First-principles data

Within ωB97X-D3(BJ), gaseous TeHMe⁻ (doublet, in loosely held pieces, anion of: hydrido(methyl)tellurium) (remark: the ion is at best metastable) is found to have a shortest Te–H interatomic distance of 1.661 angstrom and a Te–C distance of 4.253 angstrom.